Computed values

r²SCAN gives Ge5Ti3V3 (C2/m, No. 12) a mean Bader charge on titanium atoms of 1.24 e, a mean Bader charge on vanadium atoms of 0.79 e and a mean Bader charge on germanium atoms of -1.22 e.
r2SCAN+U gives Ac2ZnMnO6 (C2/m) a mean Bader charge on zinc atoms of 1.39 e, a mean Bader charge on manganese atoms of 1.97 e, a mean Bader charge on actinium atoms of 2.29 e and a mean Bader charge on oxygen atoms of -1.32 e.
r²SCAN predicts that Co7Fe3 (C2/m, No. 12) has a mean Bader charge on iron atoms of 0.26 e and a mean Bader charge on cobalt atoms of -0.11 e.
r²SCAN gives MoTiV4 (P2_1/m, No. 11) a mean Bader charge on titanium atoms of 0.91 e, a mean Bader charge on vanadium atoms of 0.10 e and a mean Bader charge on molybdenum atoms of -1.32 e.
r2SCAN+U+rVV10 gives Cl8Ga2V (C2/c, No. 15) a mean Bader charge on gallium atoms of 1.64 e, a mean Bader charge on vanadium atoms of 1.45 e and a mean Bader charge on chlorine atoms of -0.59 e.
r2SCAN+rVV10 gives C8H6N4OS (P-1) a mean Bader charge on carbon atoms of 0.53 e, a mean Bader charge on hydrogen atoms of 0.12 e, a mean Bader charge on oxygen atoms of -1.33 e, a mean Bader charge on nitrogen atoms of -1.27 e and a mean Bader charge on sulfur atoms of 1.43 e.
r²SCAN gives As3GeLa2Pd4 (P-4m2, No. 115) a mean Bader charge on lanthanum atoms of 1.64 e, a mean Bader charge on palladium atoms of -0.49 e, a mean Bader charge on germanium atoms of 0.02 e and a mean Bader charge on arsenic atoms of -0.44 e.
r²SCAN predicts that C4Cl2Cs2N4Pt (C2/c, No. 15) has a mean Bader charge on cesium atoms of 0.91 e, a mean Bader charge on platinum atoms of 1.07 e, a mean Bader charge on carbon atoms of 0.87 e, a mean Bader charge on nitrogen atoms of -1.38 e and a mean Bader charge on chlorine atoms of -0.43 e.